Formula & Symmetry & Method & Result \\
\hline
MgSnMoO6 & P42nm & r²SCAN+SOC & energy separation of the spin-split valence bands 0.00 meV; spin-splitting energy ΔE (CB) 0.00 meV \\
C$_8$H$_{12}$Cl$_4$N$_4$S$_2$Zn & P$\bar{1}$ & r²SCAN+SOC & energy separation of the spin-split valence bands 0.00 meV; valence-band spin-splitting coefficient α 0.00 eV Å; spin-splitting energy ΔE (CB) 0.00 meV; spin-splitting coefficient α for conduction electrons 0.00 eV Å \\
C7H10ClN3O3S & P-1 & r²SCAN+SOC & energy separation of the spin-split valence bands 0.00 meV; valence-band spin-splitting coefficient α 0.00 eV Å; spin-splitting energy ΔE (CB) 0.00 meV; spin-splitting coefficient α for conduction electrons 0.00 eV Å \\
C24H10F10Hg & P-1 & r²SCAN+SOC & energy separation of the spin-split valence bands 0.00 meV; valence-band spin-splitting coefficient α 0.00 eV Å; spin-splitting energy ΔE (CB) 0.00 meV; spin-splitting coefficient α for conduction electrons 0.00 eV Å \\
Cs$_2$GeTe$_3$O$_{12}$ & R$\bar{3}$m & r²SCAN+SOC & energy separation of the spin-split valence bands 0.00 meV; valence-band spin-splitting coefficient α 0.00 eV Å; spin-splitting energy ΔE (CB) 0.00 meV; spin-splitting coefficient α for conduction electrons 0.00 eV Å \\
RbIn(SO4)2 & C2/m & r²SCAN+SOC & energy separation of the spin-split valence bands 0.00 meV; valence-band spin-splitting coefficient α 0.00 eV Å; spin-splitting energy ΔE (CB) 0.00 meV; spin-splitting coefficient α for conduction electrons 0.00 eV Å \\
C13H17BrCl2N2OPtS & P-1 & r²SCAN+SOC & energy separation of the spin-split valence bands 0.00 meV; valence-band spin-splitting coefficient α 0.00 eV Å; spin-splitting energy ΔE (CB) 0.00 meV; spin-splitting coefficient α for conduction electrons 0.00 eV Å \\
C$_{26}$H$_{16}$N$_6$ & P$\bar{1}$ & r²SCAN+SOC & energy separation of the spin-split valence bands 0.00 meV; valence-band spin-splitting coefficient α 0.00 eV Å; spin-splitting energy ΔE (CB) 0.00 meV; spin-splitting coefficient α for conduction electrons 0.00 eV Å \\
TlHCO$_2$ & Pnna & r²SCAN+SOC & energy separation of the spin-split valence bands 0.00 meV; valence-band spin-splitting coefficient α 0.00 eV Å; spin-splitting energy ΔE (CB) 0.00 meV; spin-splitting coefficient α for conduction electrons 0.00 eV Å \\
Ba$_4$RhAsI$_2$ & P2/m & r²SCAN+SOC & energy separation of the spin-split valence bands 0.00 meV; valence-band spin-splitting coefficient α 0.00 eV Å; spin-splitting energy ΔE (CB) 0.00 meV; spin-splitting coefficient α for conduction electrons 0.00 eV Å \\
Na2UGeO6 & P42/m & r²SCAN+SOC & energy separation of the spin-split valence bands 0.00 meV; valence-band spin-splitting coefficient α 0.00 eV Å; spin-splitting energy ΔE (CB) 0.00 meV; spin-splitting coefficient α for conduction electrons 0.00 eV Å \\
C$_{12}$H$_{12}$BIN$_2$O$_3$ & P$\bar{1}$ & r²SCAN+SOC & energy separation of the spin-split valence bands 0.00 meV; valence-band spin-splitting coefficient α 0.00 eV Å; spin-splitting energy ΔE (CB) 0.00 meV; spin-splitting coefficient α for conduction electrons 0.00 eV Å \\
RhSbO$_4$ & Pnc2 & r²SCAN+SOC & energy separation of the spin-split valence bands 9 meV; spin-splitting energy ΔE (CB) 19 meV; spin-splitting coefficient α for conduction electrons 0.38 eV Å \\
Cs$_2$Na$_2$P$_2$Se$_6$ & C2/m & r²SCAN+SOC & energy separation of the spin-split valence bands 0.00 meV; valence-band spin-splitting coefficient α 0.00 eV Å; spin-splitting energy ΔE (CB) 0.00 meV; spin-splitting coefficient α for conduction electrons 0.00 eV Å \\
C$_{12}$H$_8$AgF$_6$N$_6$P & P$\bar{1}$ & r²SCAN+SOC & energy separation of the spin-split valence bands 0.00 meV; valence-band spin-splitting coefficient α 0.00 eV Å; spin-splitting energy ΔE (CB) 0.00 meV; spin-splitting coefficient α for conduction electrons 0.00 eV Å \\
Na$_3$YSc$_2$Te$_6$ & C2/m & r²SCAN+SOC & energy separation of the spin-split valence bands 0.00 meV; valence-band spin-splitting coefficient α 0.00 eV Å; spin-splitting energy ΔE (CB) 0.00 meV; spin-splitting coefficient α for conduction electrons 0.00 eV Å \\
C$_{15}$H$_8$Br$_2$O$_3$ & P$\bar{1}$ & r²SCAN+SOC & energy separation of the spin-split valence bands 0.00 meV; valence-band spin-splitting coefficient α 0.00 eV Å; spin-splitting energy ΔE (CB) 0.00 meV; spin-splitting coefficient α for conduction electrons 0.00 eV Å \\
Sr$_3$Al$_2$As$_4$ & C2/c & r²SCAN+SOC & energy separation of the spin-split valence bands 0.00 meV; valence-band spin-splitting coefficient α 0.00 eV Å; spin-splitting energy ΔE (CB) 0.00 meV; spin-splitting coefficient α for conduction electrons 0.00 eV Å \\
HgVO$_3$ & P$\bar{1}$ & r²SCAN+SOC & energy separation of the spin-split valence bands 0.00 meV; valence-band spin-splitting coefficient α 0.00 eV Å; spin-splitting energy ΔE (CB) 0.00 meV; spin-splitting coefficient α for conduction electrons 0.00 eV Å \\
CaB4S7 & Pmn21 & r²SCAN+SOC & energy separation of the spin-split valence bands 0.00 meV; spin-splitting energy ΔE (CB) 0.00 meV \\
CaBi$_4$Si$_3$O$_{13}$ & P6$_3$ & r²SCAN+SOC & energy separation of the spin-split valence bands 12 meV; spin-splitting energy ΔE (CB) 110 meV \\
Ba$_3$CaTiWO$_9$ & P6$_3$mc & r²SCAN+SOC & energy separation of the spin-split valence bands 0.00 meV; spin-splitting energy ΔE (CB) 0.00 meV \\
NaLu(SeO$_4$)$_2$ & C2/m & r²SCAN+SOC & energy separation of the spin-split valence bands 0.00 meV; valence-band spin-splitting coefficient α 0.00 eV Å; spin-splitting energy ΔE (CB) 0.00 meV; spin-splitting coefficient α for conduction electrons 0.00 eV Å \\
Ta$_2$O$_5$ & P2/m & r²SCAN+SOC & energy separation of the spin-split valence bands 0.00 meV; valence-band spin-splitting coefficient α 0.00 eV Å; spin-splitting energy ΔE (CB) 0.00 meV; spin-splitting coefficient α for conduction electrons 0.00 eV Å \\
K2CuHCl6 & P21/c & r²SCAN+SOC & energy separation of the spin-split valence bands 0.00 meV; valence-band spin-splitting coefficient α 0.00 eV Å; spin-splitting energy ΔE (CB) 0.00 meV; spin-splitting coefficient α for conduction electrons 0.00 eV Å \\
YAlS$_3$ & Ama2 & r²SCAN+SOC & energy separation of the spin-split valence bands 2 meV; spin-splitting energy ΔE (CB) 0.00 meV \\
Cs$_3$Pb$_2$PaO$_6$ & P$\bar{3}$m1 & r²SCAN+SOC & energy separation of the spin-split valence bands 0.00 meV; valence-band spin-splitting coefficient α 0.00 eV Å; spin-splitting energy ΔE (CB) 0.00 meV; spin-splitting coefficient α for conduction electrons 0.00 eV Å \\
Rb2TiI6 & Fm-3m & r²SCAN+SOC & energy separation of the spin-split valence bands 0.00 meV; valence-band spin-splitting coefficient α 0.00 eV Å; spin-splitting energy ΔE (CB) 0.00 meV; spin-splitting coefficient α for conduction electrons 0.00 eV Å \\
NaAlAs$_2$O$_7$ & P2$_1$/c & r²SCAN+SOC & energy separation of the spin-split valence bands 0.00 meV; valence-band spin-splitting coefficient α 0.00 eV Å; spin-splitting energy ΔE (CB) 0.00 meV; spin-splitting coefficient α for conduction electrons 0.00 eV Å \\
Pb6SeS5 & C2/m & r²SCAN+SOC & energy separation of the spin-split valence bands 0.00 meV; valence-band spin-splitting coefficient α 0.00 eV Å; spin-splitting energy ΔE (CB) 0.00 meV; spin-splitting coefficient α for conduction electrons 0.00 eV Å \\
H-type La$_2$Si$_2$O$_7$ & P$\bar{1}$ & r²SCAN+SOC & energy separation of the spin-split valence bands 0.00 meV; valence-band spin-splitting coefficient α 0.00 eV Å; spin-splitting energy ΔE (CB) 0.00 meV; spin-splitting coefficient α for conduction electrons 0.00 eV Å \\
SrPdF$_6$ & R$\bar{3}$ & r²SCAN+SOC & energy separation of the spin-split valence bands 0.00 meV; valence-band spin-splitting coefficient α 0.00 eV Å; spin-splitting energy ΔE (CB) 0.00 meV; spin-splitting coefficient α for conduction electrons 0.00 eV Å \\